intermetallic MoBe<sub>4</sub> in I4/mmm, (103) facet by r2SCAN => surface energy 2.9 J/m2
Au2TlBi2 in C2/m by r2SCAN => bulk modulus 48 GPa
intermetallic Pd<sub>2</sub>Au<sub>3</sub> in Cmcm, (001) facet by r2SCAN => adsorption energy of OH by r2SCAN 0.79 eV, adsorption energy of OOH by r2SCAN 3.94 eV, adsorption energy of OH less that of OOH by r2SCAN -3.155 eV
ZrZn2Sn in P4/mmm by r2SCAN => formation energy -0.3 eV/atom
intermetallic Mn<sub>3</sub>Ir<sub>5</sub> in Cmmm by r2SCAN => volume 14 Å³/atom
Nd2NI3 in C2/m by HSE06+D3 (remark: 4f levels left out) => calculated band gap 2.0 eV
InSb<sub>2</sub>Se<sub>3</sub> in P-3m1, (0001) facet by the study of adsorption in HSE06+D4 (starting from r2SCAN+rVV10's structures) => adsorption energy of O by HSE06+D4 2.54 eV, adsorption energy of S by HSE06+D4 1.54 eV, adsorption energy of O less that of S by HSE06+D4 0.997 eV
LaYO<sub>4</sub> in Cm, (010) facet by r2SCAN (remark: with the H2O split) => adsorption energy of H2O -1.84 eV